DFT results

Formula	Symmetry	Functional	Remark	Elastic constant C11 [GPa]	Elastic constant C12 [GPa]	Elastic constant C13 [GPa]	Elastic constant C33 [GPa]	Elastic constant C44 [GPa]
Cl6CsGeSb	P312	r2SCAN	doubtful: the cell is unstable against strain in DFT	17.14	22.73	10.87	14.34	5.91
Sn2Y	I4_1/amd	r2SCAN	doubtful: the cell is unstable against strain in DFT	94.35	43.98	35.30	103.0	-7.67